We ran DFT-LDA on a Te substitutional on Se (Te_Se) in Zr2Se (#194) (1/8 substitution) (remark: doubtful: it includes the strain energy of another functional's geometry) and found that its substitutional energy is 1.38 eV. We ran r2SCAN meta-GGA on a Hf substitutional on W (Hf_W) in WMo5Co7 (#160) (1/4 substitution) (remark: doubtful) and found that its substitutional energy is -0.85 eV. We ran optB86b-vdW on an Ag substitutional on Pd (Ag_Pd) in Ca2PdCuP2 (#187) (1/4 substitution) (remark: doubtful: it includes the strain energy of another functional's geometry) and found that its substitutional energy is 0.85 eV. When a Pb substitutional on Al (Pb_Al) in Cr3Al (#223) (1/8 substitution) is calculated with r2SCAN+rVV10 (remark: doubtful: it includes the strain energy of another functional's geometry), the substitutional energy is 2.97 eV. We ran HSE06 hybrid DFT on Sb at a substitutional site (Sb_Al) in Al (#139) (1/36 substitution) and found that its substitutional energy is 0.99 eV. We ran HSE06 hybrid DFT on Fe substituting for V in Mg2VO4 (Fd-3m) (1 in 4) (remark: doubtful: it includes the strain energy of another functional's geometry) and found that its substitutional energy is 2.79 eV. When Ti substituting for V (site 1 of 2) in HfV2MoO6 (R3) (1 in 8) is calculated with GGA-PBEsol, the substitutional energy is -1.21 eV. We ran HSE06 hybrid DFT on a Pd substitutional on Ir (Pd_Ir) in IrO2 (#136) (1/8 substitution) and found that its substitutional energy is 1.70 eV. We ran GGA-PBEsol on Se substituting for Sb (next to 4 Al) in GaAl3Sb4 (Amm2) (1 in 16) and found that its substitutional energy is -0.17 eV. We ran BEEF-vdW on Hg substituting for Sb in paraelectric SbSI (Pnma) (1 in 8) (remark: doubtful: it includes the strain energy of another functional's geometry) and found that its substitutional energy is 2.04 eV. When an O substitutional on S (O_S) in Ca2SCl2 (#166) (1/7 substitution) is calculated with r2SCAN+D4 (remark: doubtful: it includes the strain energy of another functional's geometry), the substitutional energy is -0.41 eV. When a S substitutional on N (S_N) in Hf2InN (#166) (1/7 substitution) is calculated with MACE-MPA-0 (machine-learned potential), the substitutional energy is 1.60 eV. We ran r2SCAN+SOC on a Ba substitutional on Ca (Ba_Ca) in Sr3Ca2Sb3 (#193) (1/8 substitution) and found that its substitutional energy is -0.01 eV. We ran DFT-LDA on a Sb substitutional on W (Sb_W) (site 1 of 3) in TaW3S5Se3 (#156) (1/9 substitution) (remark: doubtful: it includes the strain energy of another functional's geometry) and found that its substitutional energy is 4.74 eV. We ran HSE06 hybrid DFT on a Bi substitutional on Sb (Bi_Sb) in skutterudite SrRu4Sb12 (1/24 substitution) and found that its substitutional energy is 0.51 eV. We ran r2SCAN+rVV10 on a Sb substitutional on Bi (Sb_Bi) (3-fold site) in CaBi2TiO6 (#146) (1/6 substitution) (remark: doubtful: it includes the strain energy of another functional's geometry) and found that its substitutional energy is 0.15 eV. When Zn substituting for Li (site 2 of 2) in CsLi2YBr6 (P1) (1 in 6) is calculated with r2SCAN meta-GGA, the substitutional energy is 3.45 eV. We ran r2SCAN+rVV10 on a Zn substitutional on Al (Zn_Al) in CrAlF6 (#163) (1/6 substitution) and found that its substitutional energy is 6.70 eV. We ran r2SCAN meta-GGA on a Ti substitutional on Mo (Ti_Mo) in NbMoAlC (#186) (1/8 substitution) and found that its substitutional energy is -1.61 eV. We ran HSE06 hybrid DFT on a Zn substitutional on Si (Zn_Si) in Y2PtSi3 (#191) (1/12 substitution) (remark: doubtful: it includes the strain energy of another functional's geometry) and found that its substitutional energy is 0.94 eV. When a Ti substitutional on Ta (Ti_Ta) (next to 6 Al and 6 Ta) in Ta2Al (#141) (1/16 substitution) is calculated with r2SCAN meta-GGA, the substitutional energy is -0.29 eV. When a Se substitutional on S (Se_S) in Zr2S (#164) (1/9 substitution) is calculated with GGA-PBEsol, the substitutional energy is 1.17 eV. We ran r2SCAN meta-GGA on Zr substituting for Ta (13-fold site) in Ta3Mn (P4/mmm) (1 in 24) and found that its substitutional energy is 0.54 eV. We ran DFT-LDA on Bi substituting for S in CuCNS (P63mc) (1 in 8) (remark: doubtful: it includes the strain energy of another functional's geometry) and found that its substitutional energy is 2.66 eV.